Computed values

GGA-PBE gives SnPbGe₂Si₂₀ (P1, #1) (remark: doubtful: it includes the strain energy of another functional's geometry) a SnGeSi₁₀–PbGeSi₁₀ mixing energy (Cm endmembers as reference) of -0.123 meV per atom.